Computed values

## InGaAlN3 [P3m1, trigonal], under biaxial strain of -1% in the (11-20) plane
hybrid DFT (HSE06) results
theoretical lowest direct band-gap energy E_dir: 1.996 eV

## Rh2PdSb [I4/mmm]
DFT (r2SCAN) results
density of states N(E) averaged over approximately EF ± 0.2 eV: 0.926 states/eV per atom
average band velocity magnitude at EF: 3.389 10⁵ m/s
Drude plasma energy ħω_p averaged over directions: 5.115 eV
ωp (basal plane): 4.544 eV
Drude plasma frequency for light polarized along c: 6.098 eV
direction-averaged ρλ: 9.204 10⁻¹⁶ Ω m²

## Zr3SeS5 [R3, rhombohedral], under biaxial strain of +0.5% in the (0001) plane
r²SCAN+D3(BJ) results
softest optical mode frequency at q = 0 (negative if unstable): 65.23 cm-1

## In2Ga2AlAs5 [I-4m2, tetragonal]
hybrid DFT (HSE06) results
electron effective mass m*: 0.06 mₑ

## Ba4NaCuO6 [C2/m, monoclinic]
hybrid DFT (HSE06) results
mean atomic volume: 17.6 Å^3/atom

## Pt2Cu5Ni [I4/mmm, tetragonal]
DFT (r2SCAN) results
mean atomic volume: 12.4 Å^3/atom

## 2H-SiC [P63mc, hexagonal], under uniaxial strain of -4.5% in the [0001] direction, other dimensions fixed
DFT (r2SCAN) results
strain energy per atom: 40.02 meV per atom
tension-positive uniaxial stress: -28.13 GPa

## Ca2SnGeP4 [I-4, tetragonal]
DFT (r2SCAN) results
mean atomic volume: 24.9 Å^3/atom